orthorhombic PtCo3Fe2 (space group Cmmm), -3% (001) biaxial strain by DFT (PBE) -> longest distance from Co to its first shell of neighbours 3.030 Å, strain normal to the (001) plane 6.487 %
PdPtCo2O4 (space group C2/m), -1% biaxial strain in the (010) plane by DFT-LDA -> longest distance from Co to its first shell of neighbours 1.866 Å, strain normal to the (010) plane 0.935 %
monoclinic MoCoGe2 (space group P21), -1% strain applied along the [010] axis by DFT (PBEsol) -> longest distance from Co to its first shell of neighbours 3.046 Å, mean transverse strain 0.331 %
orthorhombic CoKO2 (space group Cmme), +1% (110) biaxial strain by DFT (PBEsol) -> longest distance from Co to its first shell of neighbours 1.740 Å, strain normal to the (110) plane -0.442 %
CoNiGeSi (space group Pmm2) by r2SCAN meta-GGA -> longest distance from Co to its first shell of neighbours 2.964 Å
orthorhombic Cu3Co7 (space group Amm2), -2% strain applied along the [010] axis by DFT (PBEsol) -> longest distance from Co to its first shell of neighbours 2.566 Å, mean transverse strain 0.593 %
orthorhombic Co2Ge (space group Pnma), -0.75% strain applied along the [100] axis by DFT (PBE) -> longest distance from Co to its first shell of neighbours 2.757 Å, mean transverse strain 0.188 %
orthorhombic PtCo2Fe3 (space group Imma), +1% (001) biaxial strain by DFT (PBE) -> longest distance from Co to its first shell of neighbours 2.820 Å, strain normal to the (001) plane -1.063 %
monoclinic CoIrSi2 (space group P21), -0.5% (001) biaxial strain by DFT (PBEsol) -> longest distance from Co to its first shell of neighbours 2.851 Å, strain normal to the (001) plane 0.649 %
monoclinic CuNiCo (space group Cm), -3% strain applied along the [010] axis by DFT (PBEsol) -> longest distance from Co to its first shell of neighbours 2.526 Å, mean transverse strain 0.963 %
CoPd (space group Pmmn) by DFT (PBEsol) -> longest distance from Co to its first shell of neighbours 2.915 Å
CoB (space group Pnma), at 2.5 GPa by r2SCAN meta-GGA -> longest distance from Co to its first shell of neighbours 2.122 Å, change in volume -0.746 %
CoPdTe4 (space group P2/m), -0.8% biaxial strain in the (001) plane by DFT-LDA -> longest distance from Co to its first shell of neighbours 2.517 Å, strain normal to the (001) plane 0.627 %
orthorhombic CoIr3 (space group Cmmm), +2.25% (001) biaxial strain by DFT (PBEsol) -> longest distance from Co to its first shell of neighbours 2.714 Å, strain normal to the (001) plane -1.116 %
RuCoNi2Si8 (space group Cm), +1% uniaxial strain along [100] by DFT (PBEsol) -> longest distance from Co to its first shell of neighbours 2.337 Å, mean transverse strain -0.278 %
orthorhombic NiPtCoFe (space group Pmmm), +1.6% (010) biaxial strain by DFT (PBEsol) -> longest distance from Co to its first shell of neighbours 2.611 Å, strain normal to the (010) plane -1.914 %
Ru3Co (space group Imm2), +1.5% uniaxial strain along [010] by DFT (PBEsol) -> longest distance from Co to its first shell of neighbours 2.653 Å, mean transverse strain -0.335 %
Fe7Co (space group P2/m), +0.8% biaxial strain in the (100) plane by DFT (PBE) -> longest distance from Co to its first shell of neighbours 2.471 Å, strain normal to the (100) plane -0.564 %
monoclinic Co2GeSi (space group P21), +1% strain applied along the [100] axis by DFT (PBEsol) -> longest distance from Co to its first shell of neighbours 2.808 Å, mean transverse strain -0.300 %
orthorhombic FeCo (space group Pmm2), -3% (001) biaxial strain by DFT (PBEsol) -> longest distance from Co to its first shell of neighbours 2.451 Å, strain normal to the (001) plane 2.165 %
monoclinic Co3Rh3ScP4 (space group Pm), -1.2% strain applied along the [010] axis by DFT (PBEsol) -> longest distance from Co to its first shell of neighbours 2.802 Å, mean transverse strain 0.386 %
FeCoO2 (space group P2/m), -0.75% biaxial strain in the (100) plane by DFT (PBEsol) -> longest distance from Co to its first shell of neighbours 2.095 Å, strain normal to the (100) plane 0.779 %
monoclinic CuAu2Co (space group C2/m), under 6 GPa by DFT (PBEsol) -> longest distance from Co to its first shell of neighbours 2.775 Å, change in volume -3.110 %
Co2Ni2SiGe3 (space group Pm), +0.8% biaxial strain in the (001) plane by DFT (PBEsol) -> longest distance from Co to its first shell of neighbours 2.826 Å, strain normal to the (001) plane -0.822 %